r²SCAN+rVV10 gives a shorted capacitor of tetragonal (P4mm) PbZr0.5Ti0.5O3 (001) between Au(001) electrodes (17 cation planes thick, ending in (Zr,Ti)O2, ordered alloy, fcc Au strained to fit the film, abrupt single-domain model, planes counted from the interface that the polarization points away from) (remark: not checked against measurements) a Fermi-level density of states of cation layer 7 of 1.2e-06 per eV per cation, a Fermi-level density of states of cation layer 8 of 8.9e-08 per eV per cation, a Fermi-level density of states of cation layer 9 of 6.9e-07 per eV per cation, a Fermi-level density of states of cation layer 10 of 1.2e-07 per eV per cation, a Fermi-level density of states of cation layer 11 of 1e-05 per eV per cation and a Fermi-level density of states of cation layer 12 of 2.6e-06 per eV per cation.
r²SCAN+rVV10 gives a shorted capacitor of polar (Pca21) Hf0.5Zr0.5O2 (001) between Mo(110) electrodes (8 cation planes thick, ordered alloy, bcc Mo strained to fit the film, single domain, polarization counted from cubic fluorite, with Ge in place of all the outermost cations at its top interface, polarized away from the top interface, planes counted from the interface that the polarization points away from) (remark: not checked against measurements; an interface reacted; the film became distorted at an interface) a Fermi-level density of states of cation layer 7 of 0.0069 per eV per cation and a Fermi-level density of states of cation layer 8 of 0.15 per eV per cation.